DFT results

a-Ga-Zn-O (cation ratio Ga:Zn = 5:1), O atom (bonded to 2 Ga and 1 Zn; 3.88 Å from the defect) at an O vacancy with one H 2.4 Å away (charge -1; as H on metal; the missing O was bonded to 3 Ga; the metals nearest to the vacant site are Ga at 1.5 Å, Ga at 1.7 Å, Ga at 2.1 Å, Ga at 3.1 Å and Zn at 3.4 Å) / DFT-r2SCAN (remark: not checked against measurements; a learned potential made the glass; metals trap two of the electrons; without the cell's charged background, about 0.2 eV higher per unit of positive charge; with the core hole its sign may differ) / O 1s BE shift (initial state only) vs. mean O BE of the defect-free film: -0.11 eV / O 1s binding energy shift without final-state effects, relative to the same atom in the absence of the defect: -0.07 eV
a-In-Zn-O (cation ratio In:Zn = 5:1), O atom (bonded to 4 In; 2.92 Å from the defect) at an O vacancy (charge 0; the missing O was bonded to 3 In and 1 Zn; nearest metals In at 2.1 Å, Zn at 2.1 Å, In at 2.1 Å, In at 2.4 Å and In at 3.8 Å) / DFT-r2SCAN (remark: not checked against measurements; a learned potential made the glass; it may ionize in a larger cell; with the core hole its sign may differ) / O 1s BE shift (initial state only) vs. mean O BE of the defect-free film: 0.43 eV / O 1s binding energy shift without final-state effects, relative to the same atom in the absence of the defect: 0.11 eV
amorphous oxide with a metal composition of In:Ga:Zn = 1:1:4, O atom (bonded to 2 In, 1 Ga and 1 Zn; 3.93 Å from the defect) at an O vacancy holding one H (charge -1; as H on metal; the missing O was bonded to 1 In and 2 Zn; nearest metals Zn at 1.6 Å, Zn at 1.8 Å, In at 1.8 Å, Zn at 2.8 Å and In at 2.9 Å) / DFT-r2SCAN (remark: not checked against measurements; a learned potential made the glass; metals trap two of the electrons, and in HSE06 such forms are almost never as stable as charge +1; without the cell's charged background, about 0.2 eV higher per unit of positive charge; with the core hole its sign may differ) / O 1s BE shift (initial state only) vs. mean O BE of the defect-free film: 0.01 eV / O 1s binding energy shift without final-state effects, relative to the same atom in the absence of the defect: 0.00 eV
amorphous In-Ga-Zn oxide (In:Ga:Zn = 2:3:1), O atom (bonded to 1 In and 2 Ga; 2.56 Å from the defect) at an O vacancy with one H 2.9 Å away (charge -1; as H on metal; the missing O was bonded to 1 In and 2 Ga; the metals nearest to the vacant site are Ga at 1.4 Å, Ga at 1.6 Å, In at 2.2 Å, Ga at 2.8 Å and Ga at 3.5 Å) / DFT-r2SCAN (remark: not checked against measurements; a learned potential made the glass; metals trap two of the electrons, and in HSE06 such forms are almost never as stable as charge +1; without the cell's charged background, about 0.2 eV higher per unit of positive charge; with the core hole its sign may differ) / O 1s BE shift (initial state only) vs. mean O BE of the defect-free film: -0.56 eV / O 1s binding energy shift without final-state effects, relative to the same atom in the absence of the defect: -0.36 eV
amorphous-phase Ga2O3, O atom (bonded to 3 Ga; 2.62 Å from the defect) at an O vacancy holding one H (charge -1; as H on metal; the missing O was bonded to 3 Ga; nearest metals Ga at 1.4 Å, Ga at 1.5 Å, Ga at 2.6 Å, Ga at 2.8 Å and Ga at 3.4 Å) / DFT-r2SCAN (remark: not checked against measurements; a learned potential made the glass; the structure isn't a minimum in HSE06; metals trap two of the electrons; without the cell's charged background, about 0.2 eV higher per unit of positive charge; with the core hole its sign may differ) / O 1s BE shift (initial state only) vs. mean O BE of the defect-free film: 0.13 eV / O 1s binding energy shift without final-state effects, relative to the same atom in the absence of the defect: -0.21 eV
amorphous oxide with a metal composition of In:Ga:Zn = 1:3:2, O atom (bonded to 1 In and 2 Ga; 2.93 Å from the defect) at an O vacancy (charge 0; the missing O was bonded to 2 Ga and 1 Zn; nearest metals Ga at 1.5 Å, Ga at 1.5 Å, Zn at 2.0 Å, Ga at 2.9 Å and Zn at 3.5 Å) / DFT-r2SCAN (remark: not checked against measurements; a learned potential made the glass; with the core hole its sign may differ) / O 1s BE shift (initial state only) vs. mean O BE of the defect-free film: -0.19 eV / O 1s binding energy shift without final-state effects, relative to the same atom in the absence of the defect: 0.09 eV
amorphous InGaZnO4 of low density (5.24 g/cm³), O atom (bonded to 1 Ga and 3 Zn; 3.52 Å from the defect) at an O vacancy with one H 3.7 Å away (charge -1; as H on metal; the missing O was bonded to 1 In and 2 Zn; the metals nearest to the vacant site are In at 1.7 Å, Zn at 1.8 Å, Zn at 1.9 Å, Zn at 2.5 Å and Zn at 3.2 Å) / DFT-r2SCAN (remark: not checked against measurements; a learned potential made the glass; metals trap two of the electrons, and in HSE06 such forms are almost never as stable as charge +1; without the cell's charged background, about 0.2 eV higher per unit of positive charge; with the core hole its sign may differ) / O 1s BE shift (initial state only) vs. mean O BE of the defect-free film: -0.18 eV / O 1s binding energy shift without final-state effects, relative to the same atom in the absence of the defect: -0.10 eV
amorphous In-Ga oxide (In:Ga = 1:2), O atom (neighbours Ga at 1.86 Å (which has 4 O), Ga at 1.89 Å (5 O), In at 2.13 Å (4 O); 3.47 Å from the defect) at interstitial H (charge -1; as H on metal; nearest metals Ga at 1.6 Å, In at 1.9 Å, Ga at 2.9 Å, Ga at 3.3 Å and In at 3.6 Å) / DFT-r2SCAN (remark: not checked against measurements; a learned potential made the glass; usually not the lowest form at this charge; without the cell's charged background, about 0.2 eV higher per unit of positive charge; with the core hole its sign may differ) / O 1s BE shift (initial state only) vs. mean O BE of the defect-free film: 0.22 eV / O 1s binding energy shift without final-state effects, relative to the same atom in the absence of the defect: 0.52 eV